Crystal  Symmetry  Case  Theory  ⟨d(C–Al)⟩ over 3 Al neighbors of the defect C [Å]  net spin magnetic moment [μB]
α-alumina  R-3c  C_O, charge -2, C1 symmetry  r²SCAN  1.901  0